crystal & symmetry & theory & result \\
\hline
tetragonal MgAg$_2$TiSe$_4$ & I$\bar{4}$ & SevenNet-0+D3(BJ) (machine-learned potential) & formation energy -0.63 eV/atom \\
rhombohedral La$_2$PtAu & R3m & GGA-PBEsol & Debye temperature from elastic wave velocities 157.1 K \\